First-principles data

crystal  system  method  remark  conversion reaction energy [eV]
hexagonal La2O3(0001) with no adsorbed species  reaction La* + NbF5(g) → [1 Nb in La's place, with 2 F adsorbed]* + LaF3(g) at a top La atom (originally bonded to 6 O), 1.20 nm² cell  r2SCAN+rVV10  not checked against measurements  -1.93